compound; symmetry; theory; D(E) averaged from about 0.4 eV below to about 0.4 eV above EF [states/eV per atom]; spin polarization near EF [%]; largest local spin magnetic moment μ_spin [μB]
tetragonal Fe4Pt5Ni; P4/mmm, no. 123; PBEsol; 0.983; -23.74; 2.901